Compound, System, Method, Remark, Energy change per molecule on reaction of the gas with the uncoated surface (negative if energy is released) [eV]
bare Al(111) substrate, "ordered monolayer of the sulfonic acid C8H18O3S (R-SO3H → RSO3* + ½ H2, R = octyl), 3.63 molecules per nm², 1 per cell", r2SCAN+rVV10 on rev-vdW-DF2 geometries, not checked against measurements; a thicker slab binds a little more weakly, -2.75
adsorbate-free monoclinic WO₃(001) surface, "ordered monolayer of the phosphonic acid C7H9O3P (R-PO(OH)2 → RPO3H* + H*, R = benzyl, H* on a surface anion), 3.69 molecules per nm², 2 per cell", BEEF-vdW on rev-vdW-DF2 geometries, "not checked against measurements; protons moved, so the layer isn't quite the equation's product", -1.72